According to HSE06, Cs4RbKSb2 (space group P-62m, #189) (with the lattice vectors of Cs4RbKBi2) has a mean distance to the nearest neighbour of 3.871 Å and a mean distance from the Sb site to its 11 nearest neighbours of 4.069 Å. According to HSE06, K2PdHg2Cl8 (space group C2/m, #12) (biaxially strained by +3% in the (100) plane, cell otherwise fixed) has a mean distance to the nearest neighbour of 2.466 Å, a shortest distance from K to its first shell of neighbours of 3.327 Å and a longest distance from K to its first shell of neighbours of 4.207 Å. According to PBEsol, Ag2CoGeSe4 (space group Pmn21) (spins 90° spiral) has a mean distance to the nearest neighbour of 2.393 Å. According to r2SCAN, Co5Ga6 (space group Immm) (+2% uniaxial strain along [100], other dimensions held) has a mean distance to the nearest neighbour of 2.438 Å, a shortest distance from Ga to its first shell of neighbours of 2.423 Å and a longest distance from Ga to its first shell of neighbours of 2.964 Å. According to r2SCAN, SrCaAsN (space group Cmcm, #63) (with the lattice vectors of SrCaAuN) has a mean distance to the nearest neighbour of 2.525 Å and a mean distance from the As site to its 2 nearest neighbours of 2.712 Å. At the r2SCAN level, Y3InN (space group Pm-3m, #221) (with the lattice vectors of Y3TiN) shows a mean distance to the nearest neighbour of 2.610 Å and a mean distance from the In site to its 12 nearest neighbours of 3.408 Å. At the r2SCAN level, NaLaNiCuAs2 (space group P-6m2, #187) (biaxially strained by +1.6% in the (0001) plane, cell otherwise fixed) shows a mean distance to the nearest neighbour of 2.635 Å, a shortest distance from La to its first shell of neighbours of 3.052 Å and a longest distance from La to its first shell of neighbours of 3.294 Å. At the PBEsol level, Mg4Ce2PtCu (space group Amm2, #38) ([100]–[010] shear strain: +1.12%) shows a mean distance to the nearest neighbour of 2.791 Å, a shortest distance from Ce to its first shell of neighbours of 2.894 Å and a longest distance from Ce to its first shell of neighbours of 3.413 Å. At the HSE06 level, Ba4Au2BiP (space group Pmmm, #47) ([001]–[010] shear strain: +2.25%) shows a mean distance to the nearest neighbour of 3.444 Å, a shortest distance from Au to its first shell of neighbours of 3.408 Å and a longest distance from Au to its first shell of neighbours of 4.075 Å. According to r2SCAN, Sr3SiO (space group Pm-3m, #221) (with the lattice vectors of Ca3SiO) has a mean distance to the nearest neighbour of 2.548 Å and a mean distance from the Sr site to its 2 nearest neighbours of 2.353 Å. According to r2SCAN+D3(BJ), 1T-niobium diselenide ([1-100] axis strained by +2.4%, remaining dimensions unchanged) has a mean distance to the nearest neighbour of 2.603 Å, a shortest distance from Nb to its first shell of neighbours of 2.603 Å and a longest distance from Nb to its first shell of neighbours of 2.614 Å. According to PBEsol, InTaF6 (space group R-3) has a mean distance to the nearest neighbour of 2.017 Å and a mean distance from the In site to its 6 nearest neighbours of 2.730 Å. According to r2SCAN, TaAs2 (space group C2/m) (+0.75% shear strain between [010] and [001]) has a mean distance to the nearest neighbour of 2.601 Å, a shortest distance from As to its first shell of neighbours of 2.432 Å and a longest distance from As to its first shell of neighbours of 2.885 Å. According to r2SCAN, YbPd2Pt (space group P4/mmm, #123) (biaxially strained by +1.6% in the (001) plane, cell otherwise fixed) (remark: doubtful) has a mean distance to the nearest neighbour of 2.894 Å and a shortest distance from Yb to its first shell of neighbours of 2.894 Å. At the r2SCAN level, TaRuSi (space group Pnma, #62) (with the lattice vectors of TaCoSi) shows a mean distance to the nearest neighbour of 2.391 Å and a mean distance from the Ru site to its 12 nearest neighbours of 2.635 Å. At the PBEsol level, TiSiSe (space group P4/nmm, #129) (with the lattice vectors of ZrSiSe) shows a mean distance to the nearest neighbour of 2.665 Å and a mean distance from the Ti site to its 9 nearest neighbours of 2.783 Å. According to HSE06, BaSrCa2Bi2O (space group I4mm, #107) (with the lattice vectors of BaSrCa2Sb2O) has a mean distance to the nearest neighbour of 2.814 Å and a mean distance from the Bi site to its 9 nearest neighbours of 3.423 Å. At the r2SCAN level, La4NiO8 (space group Cmmm) (+3% shear strain between [010] and [001]) shows a mean distance to the nearest neighbour of 2.078 Å, a shortest distance from Ni to its first shell of neighbours of 1.829 Å and a longest distance from Ni to its first shell of neighbours of 1.994 Å. At the r2SCAN level, ordered Sn1.5Si1.5Pb (space group P3m1, #156) (with the lattice vectors of Sn3Ge2Si3) shows a mean distance to the nearest neighbour of 2.503 Å and a mean distance from the Pb site to its 4 nearest neighbours of 2.577 Å. At the PBEsol level, Lu2RhCuGe4 (space group Amm2, #38) (with the lattice vectors of La2RhCuGe4) shows a mean distance to the nearest neighbour of 2.588 Å and a mean distance from the Lu site to its 15 nearest neighbours of 3.280 Å. At the r2SCAN level, CaCrO2 (space group P4/mmm) (on the lattice of CaCuO2) shows a mean distance to the nearest neighbour of 2.064 Å and a mean distance from the Cr site to its 4 nearest neighbours of 1.922 Å. At the r2SCAN level, NiAg2CuIn2 (space group P3m1) (-4.5% biaxial strain in the (0001) plane, other dimensions held) shows a mean distance to the nearest neighbour of 2.634 Å, a shortest distance from Ag to its first shell of neighbours of 2.651 Å and a longest distance from Ag to its first shell of neighbours of 3.206 Å. According to HSE06, Na2ThSb2 (space group P-3m1) (+0.75% shear strain between [1-100] and [11-20]) has a mean distance to the nearest neighbour of 3.094 Å, a shortest distance from Na to its first shell of neighbours of 3.064 Å and a longest distance from Na to its first shell of neighbours of 3.374 Å. According to r2SCAN+D3(BJ), C14H4Te12 (space group P-1, #2) (with the lattice vectors of C14H4Se12) has a mean distance to the nearest neighbour of 1.562 Å and a mean distance from the Te site to its 2 nearest neighbours of 2.077 Å. According to r2SCAN+D3(BJ), Zr3Te2 (space group I4/mmm, #139) (biaxially strained by +3% in the (001) plane, cell otherwise fixed) has a mean distance to the nearest neighbour of 2.983 Å, a shortest distance from Te to its first shell of neighbours of 2.979 Å and a longest distance from Te to its first shell of neighbours of 2.990 Å. According to r2SCAN, TiNi6Ga (space group P4/mmm, #123) ([100]–[001] shear strain: +1.8%) has a mean distance to the nearest neighbour of 2.478 Å, a shortest distance from Ti to its first shell of neighbours of 2.495 Å and a longest distance from Ti to its first shell of neighbours of 2.538 Å. According to r2SCAN+D3(BJ), GaAlNBi (space group Pmn21, #31) (with the lattice vectors of GaAlNSb) has a mean distance to the nearest neighbour of 2.093 Å and a mean distance from the Bi site to its 3 nearest neighbours of 2.745 Å. At the PBEsol level, FePtGa2 (space group P4/mmm, #123) (with the lattice vectors of FeNiGa2) shows a mean distance to the nearest neighbour of 2.474 Å and a mean distance from the Pt site to its 8 nearest neighbours of 2.474 Å. According to r2SCAN, Y2Ti2Rh3 (space group R-3m, #166) (with the lattice vectors of Y2Hf2Rh3) has a mean distance to the nearest neighbour of 2.652 Å and a mean distance from the Ti site to its 7 nearest neighbours of 2.711 Å. According to PBEsol, FePdSb (space group P4/nmm, #129) (up-up-down-down spin configuration) has a mean distance to the nearest neighbour of 2.694 Å. According to r2SCAN, RuCu3Al6 (space group P3m1) (+1.2% shear strain between [1-100] and [0001]) has a mean distance to the nearest neighbour of 2.473 Å, a shortest distance from Ru to its first shell of neighbours of 2.427 Å and a longest distance from Ru to its first shell of neighbours of 2.845 Å. At the r2SCAN+rVV10 level, Nb2MoSe4Te2 (space group P3m1, #156) ([1-100] axis strained by -1.5%, remaining dimensions unchanged) shows a mean distance to the nearest neighbour of 2.631 Å, a shortest distance from Mo to its first shell of neighbours of 2.704 Å and a longest distance from Mo to its first shell of neighbours of 2.715 Å.